DFT results

- KCaDyCl6 (P-31c): r2SCAN+rVV10 m<sub>e</sub>* (∥ ab) 2.6 m₀, electron effective mass along the c axis 8.4 m₀
- Tl4Ho3PuS8 (R-3m): r2SCAN+rVV10 m<sub>e</sub>* (∥ ab) 7.6 m₀
- SrZn<sub>2</sub>Cl<sub>6</sub> (C2/c, No. 15): r2SCAN+rVV10 electron mass 18° off the [101] direction 0.42 m₀, electron mass 19° off the [10−1] direction 0.50 m₀, b-axis electron effective mass 0.51 m₀
- RbNaS (P4/nmm, No. 129): r2SCAN+rVV10 m<sub>e</sub>* (∥ ab) 0.31 m₀, electron effective mass along the c axis 0.30 m₀
- Y<sub>2</sub>(SeO<sub>3</sub>)<sub>3</sub> (yttrium(III) selenite) (P6<sub>3</sub>/m, No. 176): r²SCAN m<sub>e</sub>* (∥ ab) 2.4 m₀, electron effective mass along the c axis 0.76 m₀
- CsSrAsBr6 (P312): r2SCAN+rVV10 m<sub>e</sub>* (∥ ab) 2.3 m₀, electron effective mass along the c axis 1.3 m₀
- Y2Ag2Te3S (Cm): r2SCAN+rVV10 effective mass of electrons along the ab-plane normal 0.30 m₀, b-axis electron effective mass 0.74 m₀, electron effective mass along [100] 4.9 m₀
- Ba<sub>2</sub>CuF<sub>6</sub> (C2/m, No. 12): r²SCAN b-axis electron effective mass 15 m₀
- Co2ScSnO6 (R3): r2SCAN+U m<sub>e</sub>* (∥ ab) 3.8 m₀, electron effective mass along the c axis 1.9 m₀
- vuagnatite (CaAlSiO<sub>4</sub>(OH)): r²SCAN electron effective mass along [100] 0.42 m₀, b-axis electron effective mass 0.43 m₀, electron effective mass along the c axis 0.46 m₀
- K<sub>4</sub>Ba<sub>2</sub>SnP<sub>4</sub> (Cc, No. 9): r2SCAN+rVV10 effective electron mass at 7° to the a* axis 0.28 m₀, b-axis electron effective mass 0.30 m₀, effective electron mass at 7° to the c direction 0.44 m₀
- C<sub>15</sub>H<sub>18</sub>N<sub>2</sub>O<sub>2</sub> (P1, No. 1): r2SCAN+rVV10 electron effective mass m<sub>e</sub>* at 7° from a 4.1 m₀, electron effective mass at 23° from the b axis 13 m₀, electron effective mass along a direction 16° from the reciprocal axis c* 20 m₀
- YCrO<sub>4</sub>F (C2/m, No. 12): r²SCAN electron mass 7° off the [10−1] direction 1.7 m₀, b-axis electron effective mass 2.5 m₀, electron mass 12° off the [101] direction 2.7 m₀
- Na4Dy3ScTe8 (R-3m): r2SCAN+rVV10 m<sub>e</sub>* (∥ ab) 0.54 m₀, electron effective mass along the c axis 0.89 m₀
- Er<sub>6</sub>CoBr<sub>10</sub> (P-1, No. 2): r2SCAN+rVV10 electron mass 13° off the [01−1] direction 5.2 m₀, electron mass 15° off the [1−1−1] direction 7.3 m₀, electron mass 17° off the [111] direction 14 m₀
- C<sub>14</sub>H<sub>20</sub>N<sub>2</sub>S<sub>2</sub> (P2<sub>1</sub>/c, No. 14): r2SCAN+rVV10 b-axis electron effective mass 3.0 m₀, effective electron mass at 5° to the c direction 3.5 m₀, effective electron mass at 5° to the a* axis 8.8 m₀
- PtSi<sub>3</sub>As<sub>2</sub> (P1, No. 1): r²SCAN electron mass 12° off the [1−1−1] direction 0.12 m₀, electron mass 13° off the [1−11] direction 0.30 m₀, electron mass 9° off the [110] direction 1.3 m₀
- CsTi<sub>2</sub>Cl<sub>7</sub> (P2/c, No. 13): r2SCAN+U+rVV10 electron effective mass along a direction 8° from the reciprocal axis c* 4.7 m₀, electron effective mass m<sub>e</sub>* at 8° from a 25 m₀, b-axis electron effective mass 32 m₀
- C<sub>4</sub>H<sub>11</sub>BBrF<sub>4</sub>N (P2<sub>1</sub>/m, No. 11): r2SCAN+rVV10 electron effective mass m<sub>e</sub>* at 3° from a 2.1 m₀, b-axis electron effective mass 4.0 m₀, electron effective mass along a direction 3° from the reciprocal axis c* 17 m₀
- Rb<sub>3</sub>Ac<sub>3</sub>PaSe<sub>8</sub> (R-3m, No. 166): r2SCAN+rVV10 m<sub>e</sub>* (∥ ab) 4.9 m₀, electron effective mass along the c axis 22 m₀
- SrCoO<sub>3</sub> (strontium cobaltate) (P6<sub>3</sub>/mmc, No. 194): r2SCAN+U m<sub>e</sub>* (∥ ab) 9.6 m₀, electron effective mass along the c axis 7.0 m₀
- Cs2KBi2Cl9 (P321): r2SCAN+rVV10 m<sub>e</sub>* (∥ ab) 0.83 m₀, electron effective mass along the c axis 1.1 m₀
- ZnPdP2O7 (Imma): r²SCAN electron effective mass along the c axis 1.0 m₀, electron effective mass along [100] 2.7 m₀
- C16H16CoN2O4 (P-1): r2SCAN+rVV10 electron mass 7° off the [011] direction 1.1 m₀, effective electron mass at 18° to the a* axis 3.7 m₀, electron mass 8° off the [1−11] direction 8.2 m₀
- YInI<sub>4</sub> (C2/m, No. 12): r2SCAN+rVV10 b-axis electron effective mass 0.35 m₀, electron effective mass along [100] 1.5 m₀
- PaVO<sub>4</sub>F (C2/m, No. 12): r²SCAN electron mass 12° off the [10−1] direction 2.8 m₀, electron mass 7° off the [101] direction 11 m₀, b-axis electron effective mass 12 m₀
- C<sub>16</sub>H<sub>12</sub>CoO<sub>6</sub> (P2<sub>1</sub>/c, No. 14): r2SCAN+rVV10 electron mass 3° off the [101] direction 1.0 m₀, b-axis electron effective mass 3.7 m₀, electron mass 21° off the [10−1] direction 16 m₀
- Ba<sub>2</sub>RuO<sub>2</sub>Se<sub>2</sub> (C2/m, No. 12): r²SCAN b-axis electron effective mass 0.51 m₀, electron effective mass along a direction 13° from the reciprocal axis c* 3.4 m₀, electron effective mass m<sub>e</sub>* at 13° from a 6.2 m₀
- Rb3As2Br9 (P-3m1): r2SCAN+rVV10 m<sub>e</sub>* (∥ ab) 0.33 m₀, electron effective mass along the c axis 0.40 m₀
- CsRb<sub>2</sub>OsO<sub>4</sub> (I-4m2, No. 119): r²SCAN m<sub>e</sub>* (∥ ab) 6.9 m₀, electron effective mass along the c axis 14 m₀
- K2TaVO6 (P4mm): r²SCAN m<sub>e</sub>* (∥ ab) 0.37 m₀, electron effective mass along the c axis 36 m₀
- Sr3SnBr8 (C222): r2SCAN+rVV10 electron effective mass along the c axis 0.64 m₀, electron effective mass along [100] 1.4 m₀, b-axis electron effective mass 20 m₀